Simulation summary

mBJ gives AlTlSe2 (I4/mcm) (+2.25% biaxial strain in the (100) plane) a computed Eg^dir of 1.143 eV. LDA predicts that ordered Ge0.25Si0.75 (Pmm2) (at 3 GPa) (remark: doubtful: the gap is so narrow that the bands may be inverted) has a hole conductivity effective mass (directional harmonic mean) of 0.188 m_e. PBEsol gives Ni2RuTiSi8 (Cmmm) (at 16 GPa) a mean atomic volume of 12.9 A^3/atom. Measurements on HfO2 (Fm-3m) find a density of 10.43 g/cm³ (cubic) and a = 5.1 Å (CaF2 type (C1)). PBE predicts that cubic hafnia has a ρ_calc of 10.55 g cm⁻³, an avg. NN distance rNN of 2.207 Å, a length of lattice vector a of 5.098 Å and a shortest distance between hafnium and a neighbouring atom of 2.207 Å.